Simulation summary

Compound, Case, Method, Remark, Interlayer relaxation between cation layers 1 and 2 relative to the bulk (numbered from the positive polar surface) [%], Interlayer relaxation between cation layers 2 and 3 relative to the bulk (numbered from the positive polar surface) [%], Interlayer relaxation between cation layers 3 and 4 relative to the bulk (numbered from the positive polar surface) [%], Interlayer relaxation between cation layers 4 and 5 relative to the bulk (numbered from the positive polar surface) [%]
free-standing (111) slab of polar orthorhombic (Pca21) HfO2 with 5 cation layers, "polar axis along c, 2 H2O adsorbed on each surface per 45 Å² cell", r²SCAN+rVV10, not checked against measurements, 2.2, 1.0, 0.9, 0.9